When an O atom (bonded to 3 In and 1 Ga at 1.85 to 2.24 Å) in am-InGaZnO4 (defect-free, quenched sample 6) is calculated with HSE06 on r2SCAN geometries (remark: such values missed their lab check; a learned potential made the glass), the quadrupole coupling C_Q of ¹⁷O is -2.12 MHz.